DFT results

Calculations on CuIr2Te4 (space group Fd-3m) with r²SCAN yield a principal component of the electric field gradient at the iridium site of -9.88 ×10²¹ V/m², a (V<sub>xx</sub> − V<sub>yy</sub>)/V<sub>zz</sub> at the Ir site of 0.00, an absolute value of the nuclear quadrupole coupling constant of iridium of 195 MHz and a frequency of the uppermost Ir NQR line of 97.4 MHz.